1. wurtzite BeO (space group P63mc), Co on Be's site: DFT (r2SCAN) nearest-neighbor Co-O distance (charge state +1) 1.81 Å, off-centre displacement of the Co atom at charge +1 0.08 Å, nearest-neighbor Co-O distance (charge state 0) 1.89 Å, off-centre displacement of the Co atom at charge 0 0.03 Å, nearest-neighbor Co-O distance (charge state -1) 1.92 Å, off-centre displacement of the Co atom at charge -1 0.11 Å
2. NH2O⁻-induced splitting of the Si–N bond of the water-solvated silicon nitride cluster SiF3-N(SiH3)2, plus 3 explicit H2O, etchant conc. 1 M, proceeding associatively: B3LYP-D4/C-PCM (remark: this method missed its lab check; rough, as its top isn't a saddle; ωB97M-V's Si-N barriers are far below those from measured etch rates) Gibbs free energy at 25 °C of the upper point relative to the lower point (points taken from the ωB97M-V barrier) 276.3 kJ/mol
3. the gas-phase dissociative electron attachment e⁻ + ZnH(CF3) → ZnH⁻ + CF3: r²SCAN-D4//ωB97X-D3(BJ) (remark: not checked against measurements) 0 K thermochemical threshold energy 2.18 eV
4. a-InGaZnO4 (cooling rate 270 K/ps), metal atom (of those within 4 Å) whose 1s level changes most at an O vacancy (charge +2): r²SCAN ΔSCF (remark: not checked against measurements; a learned potential made the glass; without the cell's charged background, about 0.2 eV higher per unit of positive charge; some sites aren't minima in HSE06; some sites include a lasting rearrangement of the glass) In 3d BE shift vs. the defect-free film's In mean (average of 13 In sites) 0.44 eV, In 3d binding energy minus its mean value in the defect-free film (minimum over 13 In sites) 0.02 eV, In 3d core-level binding energy shift relative to the In average in the defect-free film (maximum over 13 sites where the atom is In) 0.85 eV, average In 3d chemical shift for indium bonded to 4 O (4 sites, relative to the mean indium binding energy in the defect-free film) 0.62 eV, average In 3d chemical shift for indium bonded to 5 O (7 sites, relative to the mean indium binding energy in the defect-free film) 0.33 eV